pristine Ru(0001) compared to a-SiO2 with a surface OH density of 4.1 per nm², initial uptake of tricarbonyl(trimethylenemethane)ruthenium after the inhibitor 1,2,4-triazole (100 Pa; a full layer wherever it stays), precursor gas at 10 Pa; transition-state theory on rev-vdW-DF2//r2SCAN+rVV10 (no better than guessing on published processes) (remark: this method missed its lab check on sticking probabilities; first steps on ideal surfaces, not a film's selectivity; one patch of a glass that a learned potential made; the reference surface relaxed to a lower form; the slab has a lower form; this approach missed its lab check on selectivity; uptake on Ru(0001) may be too high); log10 of the uptake rate ratio of Ru(0001) to SiO2 at 150 °C: -2.1